compound; space group; case; method; r_min(Pd–B), charge state q = +1 [Å]; r_min(Pd–B), charge state q = 0 [Å]
zinc-blende BP; F-43m; interstitial Pd; DFT-HSE06; 1.99; 2.05